DFT results

| crystal | space group | theory | remark | mixing enthalpy with respect to R-3m Co<sub>2</sub>Pt<sub>2</sub>Ni<sub>3</sub> and R-3m Fe<sub>2</sub>Pt<sub>2</sub>Ni<sub>3</sub> [meV atom⁻¹] |
|---|---|---|---|---|
| FeCo<sub>3</sub>Pt<sub>4</sub>Ni<sub>6</sub> | Pm | r²SCAN | doubtful: it includes the strain energy of another functional's geometry | -8.730 |